Calculated properties

We ran DFT (PBE) on nickeline (nickel arsenide) (P6_3/mmc, #194) and found that its lowest zone-centre optic mode frequency (negative when imaginary) is 104.1 1/cm.